| crystal | space group | system | functional | modulus of rigidity [GPa] | Young's modulus E [GPa] |
|---|---|---|---|---|---|
| ReRuP | Pnma | - | r²SCAN | 143 | 370 |
| PbRh₄As₃ | Imm2, orthorhombic | - | r²SCAN | 58 | 155 |
| LiPd5Be3Ga | P4/mmm | - | r²SCAN | 67 | 177 |
| double perovskite MnNiTb₂O₆ | - | - | r2SCAN+U | 92.3 | 239 |
| CuNaSe | P6₃/mmc, hexagonal | - | r²SCAN | 24 | 61 |
| Ti₆K₂O₁₂Se | C2/m, monoclinic | - | r2SCAN+rVV10 | 33 | 82 |
| Ga₂AuLa | Cmcm, orthorhombic | treated as non-magnetic | r2SCAN+rVV10 | 45.7 | 118 |
| InRh₂Np₂ | P4/mbm, tetragonal | - | r²SCAN | 34 | 91 |
| Cs2PbTa2O7 | Imm2 | - | r²SCAN | 36 | 89 |
| U2O5 | C2/m | - | r2SCAN+U | 57.1 | 155 |
| BeNi₆Si₂ | P-62m, hexagonal | - | PBE | 73 | 194 |
| Hf₂LaTlS₆ | Pmn2₁, orthorhombic | - | r2SCAN+rVV10 | 38 | 99 |
| V₃B₂P₂ | P6₃/mmc, hexagonal | treated as non-magnetic | r²SCAN | 180 | 426 |
| Ru₂GdB₂ | Fddd, orthorhombic | - | r²SCAN | 59 | 160 |
| Cs2Mn3Ag14 | R-3m | - | r²SCAN | 17 | 47 |
| Mg2Ru4IrSi3 | R-3m | - | r²SCAN | 105 | 271 |
| HfNdN₂ | Fd-3m, cubic | - | PBE | 133.9 | 327 |
| Si₅B₂Se | I-42m, tetragonal | - | PBE | 71 | 173 |
| AuMgEu | Pnma, orthorhombic | - | PBE | 19 | 50 |
| NaAgO2 | Cmcm | - | r²SCAN | 18 | 49 |
| Be₃Li₂KP₃ | P6₃/mmc, hexagonal | - | r2SCAN+rVV10 | 44 | 104 |
| ordered ReAs₀.₂₅P₀.₇₅ | R3, rhombohedral | - | r²SCAN | 66 | 178 |
| SnCuU | P6₃/mmc, hexagonal | - | r²SCAN | 44 | 110 |
| BeLiP | P4/nmm, tetragonal | - | r²SCAN | 46.1 | 112 |
| Pt₃PrSi | P4mm, tetragonal | - | PBE | 61.6 | 163 |
| BeMnO3 | C2/m | - | r2SCAN+U | 127 | 314 |
| Sc3Be3Si2B | P-62m | - | PBE | 56 | 144 |
| NiLuSi | P-62m, hexagonal | - | r²SCAN | 76 | 192 |
| HfCuTlSe₃ | Cmcm, orthorhombic | - | r2SCAN+rVV10 | 27 | 69 |
| NaCsS | P4/nmm, tetragonal | - | r²SCAN | 11.8 | 30 |
| GeN₂H₂ | Fdd2, orthorhombic | - | r²SCAN | 26 | 62 |
| TaRbAs₂ | R-3m, rhombohedral | - | r²SCAN | 31 | 79 |